gas-phase dissociative electron attachment e⁻ + hmds → (CH3)2SiNSi(CH3)3⁻ + CH3, parent molecule: bis(trimethylsilyl)aminyl radical
functional: PBE0-D3(BJ)//ωB97X-D3(BJ)
remark: not checked against measurements
thermochemical onset at 0 K: 1.12 eV

IrH(CO)(ads) on Ir(111)
functional: r2SCAN+rVV10//rev-vdW-DF2
remark: the same calculation in rev-vdW-DF2 missed its lab check
formation energy taking Ir(s), CH4(g), H2O(g) and H2(g) as the reference states: 1.70 eV

P42/nmc-phase ZrO2 with 12.5% Si on the cation sublattice, dopants filling neighbouring cation planes one by one, the planes normal to the c axis of the polar phase, stress-free, Zr28Si4O64 cell
functional: DFT-r2SCAN
remark: the same calculation in r2SCAN+rVV10 missed its lab check; the tetragonal cell is distorted, and is tetragonal only on average
average clamped static dielectric constant: 30.7
smallest principal component of the clamped static dielectric tensor: 19.0
intermediate principal static dielectric constant (strain-clamped): 35.8
greatest principal value of the static relative permittivity tensor at zero strain change: 37.3

gas-phase reaction B(NHMe)3 → B(NHMe)2 + NHMe
functional: ωB97M-V//PBE0-D3(BJ)
remark: not checked against measurements
enthalpy of bond dissociation at 298 K: 499.7 kJ/mol
reaction Gibbs free energy at 298 K and 1 bar: 442 kJ/mol
reaction Gibbs free energy at 500 K and 1 bar: 403 kJ/mol
reaction Gibbs free energy at 700 K and 1 bar: 364 kJ/mol

NH2* dissociation to NH* + H* on the NiAl(110) surface exposing both Al and Ni
functional: r2SCAN+rVV10//rev-vdW-DF2
remark: the same calculation in rev-vdW-DF2 missed its lab check
transition-state energy relative to the adsorbed reactant: 0.89 eV

Al3N4Y in Cm, C_N, an ordered alloy, on the 2a site with 2 Al + 2 Y neighbours at a mean 1.99 Å
functional: DD-RSH-CAM
remark: this method missed its lab check
charge-state transition level (1-/0) referenced to the VBM: 2.63 eV
charge-state transition level (1-/0) under the CBM: 1.63 eV

pair of identically oriented InSe monolayers undergoing interlayer slip from AbbA BccB to AbbA CaaC stacking, at -2% biaxial strain, sites lettered from the bottom, anions in capitals
functional: optB86b-vdW
remark: not checked against measurements
lattice constant set equal to that of the correspondingly strained monolayer: 3.942 Å
change in the electrostatic potential discontinuity, top-side minus bottom-side vacuum: 31.0 mV
switchable 2D polarisation (half the magnitude of the change in vertical dipole per unit area): 0.137 pC/m
monolayer C11^2D: 59.6 N/m
monolayer C12^2D: 18.6 N/m

detachment of acac from SiH2 in SiH2OC(CH3)(CHC(CH3)(O))* on Cu(111), with both fragments remaining adsorbed, acac: acetylacetonate
functional: RPBE//rev-vdW-DF2
transition-state energy relative to the adsorbed reactant: 0.96 eV

amorphous 4:2:3 indium-gallium-zinc oxide, O atom (bonded to 3 In and 1 Zn; 3.03 Å from the defect) at interstitial H (charge -1; as a hydroxyl; nearest metals In at 2.3 Å, Zn at 2.5 Å, In at 2.6 Å, Zn at 2.8 Å and In at 2.9 Å)
functional: DFT-r2SCAN
remark: not checked against measurements; a learned potential made the glass; metals trap two of the electrons, and in HSE06 such forms are almost never as stable as charge +1; includes a lasting rearrangement of the glass; without the cell's charged background, about 0.2 eV higher per unit of positive charge; with the core hole its sign may differ
O 1s binding energy shift in the initial-state approximation, relative to the O mean in the pristine film: 0.11 eV
O 1s BE shift (initial state only, same atom, defective minus pristine): 0.08 eV

amorphous Ga-Zn oxide (Ga:Zn = 1:5), nearest metal to an H on metal at an O vacancy holding one H (charge -1; with two electrons trapped on metals)
functional: LAK ΔSCF on r2SCAN geometries
remark: not checked against measurements; a learned potential made the glass; some sites may ionize in a larger cell; most sites are probably less stable than at charge +1
1σ of the Zn 2p CLS (N = 5 sites with Zn as that atom): 0.31 eV

ZnTe (zinc telluride) in F-43m, 30° Shockley partials, Burgers vector 1/6⟨112⟩, line along ⟨110⟩, glide plane (111), lowest core structure found, dipole array with cores 21 Å apart
functional: dielectric-dependent r2SCAN hybrid on r2SCAN geometries
remark: the same calculation in HSE06 missed its lab check
energy of the highest occupied state above the bulk valence band maximum, taken over both cores, for a bulk band gap of 2.5 eV: 0.49 eV
lowest unoccupied level relative to the bulk VBM (over both cores, bulk band gap 2.5 eV): 2.26 eV

gaseous SO(OH), name: hydroxooxosulfur
functional: ωB97M-V without VV10//ωB97X-D3(BJ)
net dipole moment: 1.26 D

monoclinic HfO2 in P21/c, interstitial N, charge +3, atom: Hf with 7 O at 1.99 to 2.30 Å and 1 N at 2.67 Å, 2.7 Å from the defect
functional: DFT-r2SCAN
ground-state partial charge on hafnium from Bader analysis: 2.59 e
Δq_Bader(Hf) relative to the pristine bulk: -0.06 e

bixbyite In2O3 in Ia-3, interstitial Ta
functional: DFT-HSE06
remark: a lower state may be missing; spin-orbit coupling matters here, and is left out; may be too deep; less sure for a partly filled d or f shell; an unsure finite-size correction; the host's gap may be too narrow; a less sure level; this method missed its lab check
charge-state transition level (4+/5+) referenced to the VBM: 1.92 eV
charge-state transition level (4+/5+) under the CBM: 0.69 eV

ZnCl2(ads) on Rh(111)
functional: rev-vdW-DF2
remark: some starts fell apart, so it may be short-lived
ΔZPE of adsorption: 0.01 eV
adsorbate net charge from Bader charge analysis: -0.13 e
ΔΦ upon adsorption (1 adsorbate per 1.01 nm²): -0.04 eV
maximum harmonic vibrational wavenumber of the adsorbate: 303 cm^-1

clean Mo(110), reaction hexyne → C6H9* + H* (by C-H scission; hexyne = 3-hexyne), 1.12 nm² cell
functional: r2SCAN+rVV10
remark: not checked against measurements
reaction energy to the adsorbed products relative to the separated reactants (annealed surface): -4.54 eV